Computed values

[DFT (PBEsol)] Hf2V3Fe (10-10) surface (P63/mmc), 4.4 Å film: E_surf = 2.59 J/m²
[DFT (r2SCAN)] ordered Ge0.5Si0.5O2 (010) surface (Pc), 7.1 Å film: electron affinity χ = 4.65 eV
[PBEsol+SOC] RhCo4Ga5 (P4/mmm): DOS within ~0.2 eV of EF = 0.560 states/eV per atom, largest local spin magnetic moment μ_spin = 0.180 μB, max. abs. orbital moment on a single atom = 0.011 μB
[AM05] MgZn2Te3 (C2221), (110) surface, 5.9 Å film: ionization energy = 5.60 eV
[SOGGA] U3Fe2PtGa3 (P-6): E_f = -0.31 eV/atom
[OFR2] A15 W: DOS within ~0.4 eV of EF = 0.421 states/eV per atom
[DFT (r2SCAN)] SiC2N4 (Pn-3m): V/N = 20.9 Å³/atom
[PBEsol+DMFT] VWGe4 (P4/mmm), (110) surface, 9.3 Å film: largest screened d-shell local moment in the paramagnetic phase = 1.829 μB, largest equal-time local magnetic moment of any d shell = 2.570 μB
[vdW-DF3-opt2] PtAuAg2 (010) surface (C2/m), 8.5 Å film: workfunction = 4.97 eV
[DFT (r2SCAN)] WPt6Zn (P4/mmm): DOS within ~0.4 eV of EF = 0.532 states/eV per atom
[r2SCAN+SOC] ordered W0.5Mo0.5Al (P4mm), neutral vacancy on the W sublattice (V_W), 32-atom cell, from the pure elements: ΔEf = 2.67 eV
[MN15-L] MgYAu2 (Fm-3m): DOS within ~0.4 eV of EF = 0.563 states/eV per atom
[DFT (LDA)] CoAl3 (P42/mnm): DOS within ~0.4 eV of EF = 0.312 states/eV per atom
[LDA (VWN)] SrCuBi (P4/nmm): DOS within ~0.4 eV of EF = 0.183 states/eV per atom
[r2SCAN+SOC] ZrInSn (Cmcm), neutral vacancy on the Zr sublattice (V_Zr), 36-atom cell, from the pure elements (remark: doubtful: it includes the strain energy of another functional's geometry): ΔEf = 2.02 eV
[DFT (PBEsol)] In3Sn3GaBi (Pmm2): DOS within ~0.4 eV of EF = 0.477 states/eV per atom
[DFT (r2SCAN)] hexagonal WSi2, Sr at the W position (Sr_W), 1 in 9: lattice parameter along the a axis = 4.700 angstrom, c lattice constant = 6.619 angstrom, average of the 10 shortest interatomic distances from the doping site = 2.764 angstrom, relative change in mean atomic volume = 5.271 %
[DFT (r2SCAN)] Ag2Sn (P-62m), Zn at the Ag position (Zn_Ag) (13-fold site), 1 in 18: lattice parameter along the a axis = 8.117 angstrom, c lattice constant = 3.162 angstrom, average of the 13 shortest interatomic distances from the doping site = 3.128 angstrom, relative change in mean atomic volume = 0.327 %
[r2SCAN+rVV10] Zn3Si3WO12 (R3), Ga at the Si position (Ga_Si), 1 in 6: net spin magnetic moment per cell = 1 μB, largest local spin magnetic moment μ_spin = 0.531 μB
[vdW-DF3-opt2] La3Au2As4 (C2/m), (110) surface, 7.9 Å film (remark: doubtful: it includes the strain energy of another functional's geometry): E_surf = 0.96 J/m²
[DFT (r2SCAN)] Mg2HgZn2Se5 (Cm), neutral vacancy on the Zn sublattice (V_Zn) (site 1 of 2), 30-atom cell: average outward displacement of the defect's nearest neighbors = 0.024 angstrom, maximum displacement of a host atom from its unrelaxed position = 0.153 angstrom
[DFT (r2SCAN)] Ti6Al2O (0001) surface (P-3m1), 18.5 Å film: E_surf = 2.42 J/m²
[HSE12s] Na2LiIrCl6 (R3), neutral vacancy on the Ir sublattice (V_Ir), 40-atom cell: theoretical widest gap in the density of states around EF = 2.307 eV, net spin magnetic moment per cell = 3 μB, largest local spin magnetic moment μ_spin = 0.646 μB
[PET-OMat-S (machine-learned potential)] La2FeCoCGe2 (010) surface (Cm), 4.0 Å film: E_surf = 1.33 J/m²
[DFT (r2SCAN)] TaWS3Te, Sb at the Te position (Sb_Te) in a sheet, 1 in 6: DOS within ~0.4 eV of EF = 0.439 states/eV per atom
[DFT (PBEsol)] natisite-type Na2TiGeO5, neutral vacancy on the Ti sublattice (V_Ti), 36-atom cell, from the pure elements: ΔEf = 16.06 eV
[DFT (PBEsol)] Sr2SnSb2 (P4/mbm) (remark: doubtful: the cell is unstable against strain in DFT): c11 = -1.13 GPa, c12 = 97.58 GPa, c13 = 24.96 GPa, c33 = 77.56 GPa, c44 = 22.16 GPa
[DFT (r2SCAN)] TiVCrMn (F-43m): DOS within ~0.4 eV of EF = 1.194 states/eV per atom
[hybrid DFT (HSE06)] ordered Hf0.5Zr1.5N (010) surface (Amm2), 15.2 Å film: theoretical bandgap = 0.00 eV
[r2SCAN-L] Zr2FePd (P4/mmm): net spin moment = 0.20 Bohr magnetons per atom
[HSEsol+SOC] MgRuGa (110) surface (I4mm), 6.7 Å film: workfunction = 4.20 eV
[SevenNet-l3i5 (machine-learned potential)] Fe3Co3Ni (R3m) (remark: without LO-TO splitting): highest Γ-point phonon frequency = 357 cm-1